First-principles data

surface reaction CF3C(O)2CHC(O)O_ads → CF3C(O)2CHCO_ads + O_ads on single-crystal Cu(111) by harmonic transition-state theory on optB88-vdW//rev-vdW-DF2 (remark: the same calculation in rev-vdW-DF2 missed its lab check on barriers) → log10 k_fwd (s⁻¹) at 200 °C 6.2, log10 k_fwd (s⁻¹) at 300 °C 7.5, log10 k_fwd (s⁻¹) at 400 °C 8.4, log10(k_rev/s⁻¹) at 300 °C, per site at unit coverages 8.6
the reaction Rh(acac)3* → Rh(CH3C(O)CHC(CH2)O)(acac)2* + H* on Rh(111) precovered with 3.8 NH per nm², 1.57 nm² cell, acac: acetylacetonate by harmonic transition-state theory on optB88-vdW//rev-vdW-DF2 (remark: the same calculation in rev-vdW-DF2 missed its lab check on clean surfaces' barriers; may be too fast, as any rise to the separated fragments isn't counted) → log10 k_fwd (s⁻¹) at 200 °C 8.5, log10 k_fwd (s⁻¹) at 300 °C 9.4, log10 k_fwd (s⁻¹) at 400 °C 10.1
reaction Zr(CH3NCH2)* → Zr* + CH3NCH2* on Si-terminated ZrSi2(021) (axes c < a < b) by harmonic transition-state theory on RPBE//rev-vdW-DF2 → log10 k_fwd (s⁻¹) at 200 °C -3.8, log10 k_fwd (s⁻¹) at 300 °C -1.0, log10 k_fwd (s⁻¹) at 400 °C 1.0, log10(k_rev/s⁻¹) at 300 °C, per site at unit coverages 4.9
CH3C_ads → CH2C_ads + H_ads on silicon-terminated Mo5Si3(110) by harmonic transition-state theory on r²SCAN+rVV10//rev-vdW-DF2 (remark: the same calculation in rev-vdW-DF2 missed its lab check on barriers) → log10 k_fwd (s⁻¹) at 200 °C 7.9, log10 k_fwd (s⁻¹) at 300 °C 8.6, log10 k_fwd (s⁻¹) at 400 °C 9.2, log10(k_rev/s⁻¹) at 300 °C, per site at unit coverages 8.3
surface reaction CF2_ads → CF_ads + F_ads on single-crystal Ru(0001) by harmonic transition-state theory on r²SCAN+rVV10//rev-vdW-DF2 (remark: the same calculation in rev-vdW-DF2 missed its lab check on barriers) → log10 k_fwd (s⁻¹) at 200 °C 11.8, log10 k_fwd (s⁻¹) at 300 °C 12.0, log10 k_fwd (s⁻¹) at 400 °C 12.1, log10(k_rev/s⁻¹) at 300 °C, per site at unit coverages -0.6
reaction Ti(C6H6)* → Ti(cyclo[CCHCHCHCHCH])* + H* on Si-terminated C49-TiSi2(021) (axes a < c < b) by harmonic transition-state theory on RPBE//rev-vdW-DF2 → log10 k_fwd (s⁻¹) at 200 °C -8.4, log10 k_fwd (s⁻¹) at 300 °C -4.7, log10 k_fwd (s⁻¹) at 400 °C -2.1, log10(k_rev/s⁻¹) at 300 °C, per site at unit coverages -0.6
Al(Me-amd)(C2H5)2* → Al(Me-amd)(C2H5)* + C2H5* on the Al/Ni-terminated NiAl(110) surface, Me-amd: N,N'-dimethylacetamidinate by harmonic transition-state theory on rev-vdW-DF2 (remark: this method missed its lab check on barriers) → log10 k_fwd (s⁻¹) at 200 °C 11.0, log10 k_fwd (s⁻¹) at 300 °C 11.5, log10 k_fwd (s⁻¹) at 400 °C 11.7, log10(k_rev/s⁻¹) at 300 °C, per site at unit coverages 9.1, common logarithm of the reaction probability per molecule striking the surface from the gas at 300 °C 0.0
surface reaction MoO2Cl2(ads) + B(ads) → MoO2Cl(ads) + BCl(ads) on Mo(321) by harmonic transition-state theory on r²SCAN+rVV10//rev-vdW-DF2 (remark: the same calculation in rev-vdW-DF2 missed its lab check on barriers; only an estimate, as no saddle converged) → log₁₀(k1/s⁻¹), forward step, per site with θ = 1 for each adsorbed reactant, T = 200 °C -0.5, log₁₀(k1/s⁻¹), forward step, per site with θ = 1 for each adsorbed reactant, T = 300 °C 2.0, log₁₀(k1/s⁻¹), forward step, per site with θ = 1 for each adsorbed reactant, T = 400 °C 3.7, log10(k_rev/s⁻¹) at 300 °C, per site at unit coverages 3.4
reaction Al(N(CH3)2)3* + ScCp2Cl* → Al(N(CH3)2)3Cl* + ScCp2* on Al/Sc-terminated Al3Sc(111) by harmonic transition-state theory on RPBE//rev-vdW-DF2 → log₁₀(k1/s⁻¹), forward step, per site with θ = 1 for each adsorbed reactant, T = 200 °C -9.6, log₁₀(k1/s⁻¹), forward step, per site with θ = 1 for each adsorbed reactant, T = 300 °C -6.0, log₁₀(k1/s⁻¹), forward step, per site with θ = 1 for each adsorbed reactant, T = 400 °C -3.5, log10(k_rev/s⁻¹) at 300 °C, per site at unit coverages 3.6
reaction Si3H8* → SiH3SiH2* + SiH3* on Mo/Si-terminated tetragonal MoSi2(110) by harmonic transition-state theory on rev-vdW-DF2 (remark: this method missed its lab check on barriers; an adsorbate has partly split; it probably has a faster way to split) → log10 k_fwd (s⁻¹) at 200 °C 11.4, log10 k_fwd (s⁻¹) at 300 °C 11.5, log10 k_fwd (s⁻¹) at 400 °C 11.7, log10(k_rev/s⁻¹) at 300 °C, per site at unit coverages 11.2
surface reaction CH2OH_ads → HCHO_ads + H_ads on TiN(100), N/Ti termination by harmonic transition-state theory on RPBE//rev-vdW-DF2 → log10 k_fwd (s⁻¹) at 200 °C 5.8, log10 k_fwd (s⁻¹) at 300 °C 7.0, log10 k_fwd (s⁻¹) at 400 °C 7.7, log10(k_rev/s⁻¹) at 300 °C, per site at unit coverages 6.3
surface reaction CH3CH(CH2)CH3_ads → CH3CH(CH2)CH2_ads + H_ads on IrAl(110), Al/Ir termination by harmonic transition-state theory on optB88-vdW//rev-vdW-DF2 (remark: the same calculation in rev-vdW-DF2 missed its lab check on barriers) → log10 k_fwd (s⁻¹) at 200 °C 6.9, log10 k_fwd (s⁻¹) at 300 °C 7.8, log10 k_fwd (s⁻¹) at 400 °C 8.5, log10(k_rev/s⁻¹) at 300 °C, per site at unit coverages 5.5